Simulation summary

rutile germanium dioxide in #136 (+2.25% shear, axes [001] and [110]) was studied in HSE06, where its energy relative to the unstrained cell equals 2.326 meV/atom and its shear stress equals 3.560 GPa. Within LDA, Zn4S3Te in R3m (-4.5% uniaxial strain along [0001]) is found to have an energy relative to the unstrained cell of 15.54 meV/atom and a uniaxial stress, positive in tension of -5.203 GPa. Within r2SCAN+D4, InGaNAs in R3m (-3% biaxial strain in the (0001) plane, other dimensions held) is found to have an energy relative to the unstrained cell of 23.69 meV/atom and a mean in-plane stress, positive in tension of -7.165 GPa. Within SevenNet-l3i5 (machine-learned potential), Ga2 Se1 Si1 in #122 ((100) biaxial strain, ε = +1%) is found to have an energy relative to the unstrained cell of 1.035 meV/atom and a mean in-plane stress, positive in tension of 0.665 GPa. Within r2SCAN+D3(BJ), tungstenite (tungsten disulfide) in #194 (+0.75% [11-20] uniaxial strain) is found to have an energy relative to the unstrained cell of 0.717 meV/atom and a uniaxial stress, positive in tension of 1.768 GPa. C7 Mo2 Si2 Ti3 in #160 ((0001) biaxial strain, ε = -1.5%) was studied in PBEsol, where its energy relative to the unstrained cell equals 5.383 meV/atom and its mean in-plane stress, positive in tension equals -4.722 GPa. La4 O4 S1 Te1 in #65 (ε_biax = +1.6% in the (100) plane, all other strains zero) was studied in PBEsol, where its energy relative to the unstrained cell equals 5.491 meV/atom and its mean in-plane stress, positive in tension equals 2.592 GPa. Within r²SCAN, stannite Cu2HgSiTe4 (+0.8% [100] uniaxial strain) is found to have an energy relative to the unstrained cell of 0.238 meV/atom and a uniaxial stress, positive in tension of 0.342 GPa. Within LDA, PbSnTe2 in R3m (-1.2% uniaxial strain along [1-100]) is found to have an energy relative to the unstrained cell of 0.615 meV/atom and a uniaxial stress, positive in tension of -0.482 GPa. Cu3 S3 Ta1 Te1 in #160 (+3.38% shear, axes [0001] and [1-100]) was studied in LDA, where its energy relative to the unstrained cell equals 2.833 meV/atom and its shear stress equals 1.303 GPa. Within PET-OMat-S (machine-learned potential), La2 P2 Pd1 Pt1 in #187 ((0001) biaxial strain, ε = +2%) is found to have an energy relative to the unstrained cell of 10.63 meV/atom and a mean in-plane stress, positive in tension of 3.975 GPa. Within PET-OMat-S (machine-learned potential), Cd3 S2 Se4 Zn3 in #156 (-1.6% [1-100] uniaxial strain) is found to have an energy relative to the unstrained cell of 1.076 meV/atom and a uniaxial stress, positive in tension of -0.847 GPa. zinc-blende beryllium telluride (+0.75% shear, axes [110] and [001]) was studied in MS1, where its energy relative to the unstrained cell equals 0.211 meV/atom and its shear stress equals 0.403 GPa. Within r²SCAN, RbK3Na4S4 in I4mm (+1.8% shear strain between [100] and [001]) is found to have an energy relative to the unstrained cell of 0.321 meV/atom and a shear stress of 0.217 GPa. 10H-zinc sulfide in #186 (ε_biax = -2.4% in the (0001) plane, all other strains zero) was studied in PBEsol, where its energy relative to the unstrained cell equals 13.78 meV/atom and its mean in-plane stress, positive in tension equals -5.033 GPa. Within optB88-vdW, wurtzite-stannite MgCu2SiSe4 (+6.75% shear, axes [010] and [100]) is found to have an energy relative to the unstrained cell of 6.202 meV/atom and a shear stress of 1.287 GPa. InGa2AlO6 in R-3 (-0.75% biaxial strain in the (0001) plane) was studied in r²SCAN, where its energy relative to the unstrained cell equals 1.938 meV/atom and its mean in-plane stress, positive in tension equals -3.977 GPa. Within HSE06+D3(BJ), laitakarite (Bi4Se3) in #166 (-1.5% [1-100] uniaxial strain) is found to have an energy relative to the unstrained cell of 1.240 meV/atom and a uniaxial stress, positive in tension of -0.970 GPa. Al2NP in Cm (-3% uniaxial strain along [100]) was studied in PBEsol, where its energy relative to the unstrained cell equals 8.643 meV/atom and its uniaxial stress, positive in tension equals -6.225 GPa. Within PET-OMAD-S (machine-learned potential), cubic magnesium silicide (+1.2% [001] uniaxial strain) is found to have an energy relative to the unstrained cell of 0.914 meV/atom and a uniaxial stress, positive in tension of 1.168 GPa. Ga1 Ge1 P1 in #156 (+4.5% shear, axes [0001] and [11-20]) was studied in PBEsol, where its energy relative to the unstrained cell equals 6.077 meV/atom and its shear stress equals 2.056 GPa. Within PBEsol+D3(BJ), B3 magnesium selenide ((111) biaxial strain, ε = +2.4%) is found to have an energy relative to the unstrained cell of 7.340 meV/atom and a mean in-plane stress, positive in tension of 1.930 GPa. Within PBEsol, As1 I1 Sr2 in #166 (-1.5% [1-100] uniaxial strain) is found to have an energy relative to the unstrained cell of 1.169 meV/atom and a uniaxial stress, positive in tension of -0.715 GPa. lithium peroxide in #187 (+4.5% shear, axes [0001] and [11-20]) was studied in PBEsol, where its energy relative to the unstrained cell equals 0.580 meV/atom and its shear stress equals 0.502 GPa.